Simulation summary

When In₂Ag₄Sr₃ (C2/m) is calculated with DFT-r2SCAN, the maximum ρλ over the transport axes is 33.8 ×10⁻¹⁶ Ω m².
We ran DFT-r2SCAN on TiRh6Al5 (Cmmm) and found that its maximum ρλ over the transport axes is 20.9 ×10⁻¹⁶ Ω m².
When NbTiC₂ (R3̄m) is calculated with DFT-r2SCAN, the maximum ρλ over the transport axes is 10.3 ×10⁻¹⁶ Ω m².
When Ca2Au2Pb (P4/mbm) is calculated with DFT-r2SCAN, the maximum ρλ over the transport axes is 20.2 ×10⁻¹⁶ Ω m².
We ran DFT-r2SCAN on Zr₃Hf₃GeSb₂ (P6̄2m) and found that its maximum ρλ over the transport axes is 53.2 ×10⁻¹⁶ Ω m².
When IrNi₂W (I4̄m2) is calculated with DFT-r2SCAN, the maximum ρλ over the transport axes is 11.3 ×10⁻¹⁶ Ω m².
When Sn₄AsSe₃ (I4/mmm) is calculated with r²SCAN+rVV10, the maximum ρλ over the transport axes is 38.5 ×10⁻¹⁶ Ω m².
We ran DFT-r2SCAN on Sr₉Ge₃N₂ (P3̄m1) and found that its maximum ρλ over the transport axes is 50.4 ×10⁻¹⁶ Ω m² and its spin polarization P of the electric current is -11 %.
We ran DFT-r2SCAN on Ir₆Sc₃Si₅ (Pmmn) and found that its maximum ρλ over the transport axes is 49.8 ×10⁻¹⁶ Ω m².
When Y6BiSb5 (C2/m) is calculated with r²SCAN+rVV10, the maximum ρλ over the transport axes is 74.1 ×10⁻¹⁶ Ω m².
When Pt₇Pd₂CaSr₂ (R3̄m) is calculated with DFT-r2SCAN, the maximum ρλ over the transport axes is 56.2 ×10⁻¹⁶ Ω m².
We ran DFT-r2SCAN on CoPt5 (Cmmm) and found that its maximum ρλ over the transport axes is 9.61 ×10⁻¹⁶ Ω m² and its spin polarization P of the electric current is -3 %.